hexagonal ordered SrZnGe0.5Sn0.5 (space group P-6m2) was studied in MACE-MPA-0 (machine-learned potential), where its Hill shear modulus equals 26.34 GPa, its E_Hill equals 65.79 GPa, its stiffness matrix element C11 equals 99.67 GPa, its stiffness matrix element C12 equals 36.59 GPa, its stiffness matrix element C13 equals 29.48 GPa and its stiffness matrix element C33 equals 42.42 GPa.